First-principles data

1. UInNaCl6 (#163): r2SCAN+U size of the spin moment per uranium atom with spin-orbit interaction included 1.78 μB, net spin magnetisation including spin-orbit coupling 1.90 μB per formula unit
2. PaCu2Rb2Te4 (#12): r2SCAN+rVV10 size of the spin moment per protactinium atom with spin-orbit interaction included 0.97 μB
3. double perovskite OsInSr2O6: r²SCAN size of the spin moment per osmium atom with spin-orbit interaction included 1.33 μB
4. Pt6Co5V (#71): r²SCAN size of the spin moment per vanadium atom with spin-orbit interaction included 1.38 μB, size of the spin moment per cobalt atom with spin-orbit interaction included 2.13 μB, size of the spin moment per platinum atom with spin-orbit interaction included 0.27 μB, net spin magnetisation including spin-orbit coupling 10.06 μB per formula unit
5. Zr2PuLi2S6 (#12): r²SCAN size of the spin moment per plutonium atom with spin-orbit interaction included 4.56 μB, size of the spin moment per zirconium atom with spin-orbit interaction included 0.18 μB
6. MnAu3Al (Cmcm): r²SCAN size of the spin moment per manganese atom with spin-orbit interaction included 4.12 μB
7. PaAc2N4 (#55): r²SCAN size of the spin moment per nitrogen atom with spin-orbit interaction included 0.10 μB, net spin magnetisation including spin-orbit coupling 0.51 μB per formula unit
8. V2UTlO8 (#164): r2SCAN+U size of the spin moment per uranium atom with spin-orbit interaction included 0.83 μB, net spin magnetisation including spin-orbit coupling 0.93 μB per formula unit